Computed values

r2SCAN+rVV10 run on amorphous SiO2 of ordinary density, built by bond switching, reaction Si-O + HBr → Si-Br + H-O of one molecule with one Si-O bond, at one 1.6 Å bond picked as typical, with the attacked Si bonded to 4 O, and the leaving O to 2 Si at an angle of 155° to the bond, with the molecule beside it, before it reacts (remark: the glass is a bond-switching model) finished: partial charge of the attacked silicon from Bader analysis = 3.27 e, net atomic charge of the leaving O from Bader analysis = -1.64 e, q_Bader(Br of the molecule) = -0.10 e, net Bader charge on the transferring H = 0.14 e